Simulation summary

SrAgBi (P4/nmm), (001) surface, 22.5 Å film by r2SCAN+D3(BJ) → theoretical E_g 0.00 eV
BaSiSe3 (C2/m), (001) surface, 5.3 Å film by vdW-DF3-opt1 (remark: doubtful: it includes the strain energy of another functional's geometry) → surface energy σ 0.25 J/m2